Computed values

compound; symmetry; system; functional; result
hexagonal WCoGe; P-62m; -; r2SCAN; "density of states N(E) averaged over approximately E_F ± 0.2 eV 0.514 states/eV per atom; degree of spin polarisation around E_F -13.51 %; largest atomic spin magnetic moment 1.098 Bohr magnetons"
trigonal MnSiSb2; P3m1; +1.5% (0001) biaxial strain; r2SCAN; "density of states N(E) averaged over approximately E_F ± 0.2 eV 0.371 states/eV per atom; Fermi velocity averaged over the Fermi surface 5.208 10⁵ m/s; degree of spin polarisation around E_F -26.82 %; largest atomic spin magnetic moment 3.852 Bohr magnetons"